Simulation summary

crystal, system, functional, remark, isotropic ²⁷Al hyperfine coupling a [MHz], axial ²⁷Al hyperfine coupling b (A∥ = a + 2b) [MHz]
AlN, "Hf–Li complex (Hf(Al)–Li(Al)), charge +1, spin 1, about Cs symmetry, nucleus: Al with 4 N at 1.87 to 1.91 Å, 1.91 Å from the atom with the most spin, mean of 2 alike", HSE06, the isotropic part lacks core polarization, -12.2, 0.77